DFT results

Task: estimate the r2SCAN+rVV10 result for the reaction Si-N + NH3 → Si-NH2 + H-N of one molecule with one Si-N bond in amorphous-phase Hf2Si2O5N2 (one site selected as typical, initial bond length 1.7 Å, attacked Si linked to 2 O and 2 N, leaving-group N to 3 Si at 122° and 123° to the bond being broken) (remark: a learned potential made the glass; other bonds change too).
Answer: change in zero-point energy on forming the prereaction complex from the gas-phase molecule and the empty glass 0.11 eV